- CsBiMn₄Te₃ (cesium bismuth manganese telluride) (space group Amm2, #38): r²SCAN+rVV10 shear modulus 10 GPa, elastic modulus (E) 25 GPa
- TlSe-type InGaTe2 (space group I4/mcm): r²SCAN+rVV10 shear modulus 17 GPa, elastic modulus (E) 41 GPa
- PbIn2S4 (space group Cmcm): r2SCAN meta-GGA shear modulus 29 GPa, elastic modulus (E) 77 GPa
- W₃Ta₄Ti₃B₈C₄N₂ (space group P6̄m2, #187): r2SCAN meta-GGA shear modulus 249.1 GPa, elastic modulus (E) 593 GPa
- InLiPo₂ (space group I4̄2d, #122): r²SCAN+rVV10 shear modulus 9 GPa, elastic modulus (E) 24 GPa
- B₂O₃ (space group Imm2, #44): r2SCAN meta-GGA shear modulus 161 GPa, elastic modulus (E) 359 GPa [measured: B2O3 (amorphous): shear modulus 6.4 GPa (solid-like (unrelaxed) modulus of the glass), Young's modulus 17 GPa]
- Ti₄CrC₅ (titanium chromium carbide) (space group I4/m, #87): r2SCAN meta-GGA shear modulus 179 GPa, elastic modulus (E) 435 GPa
- Ti2W13Fe (space group R-3m): r2SCAN meta-GGA shear modulus 117 GPa, elastic modulus (E) 308 GPa
- Mg2Si5N8 (space group Cc): r2SCAN meta-GGA shear modulus 112 GPa, elastic modulus (E) 274 GPa
- orthorhombic YLaO₃ (space group Pnma, #62): r2SCAN meta-GGA shear modulus 65 GPa, elastic modulus (E) 170 GPa
- Nb₃MnC (niobium manganese carbide) (space group P4/nmm, #129): r2SCAN meta-GGA shear modulus 71 GPa, elastic modulus (E) 189 GPa
- Pb4S3F2 (space group R-3m): r²SCAN+rVV10 shear modulus 27 GPa, elastic modulus (E) 71 GPa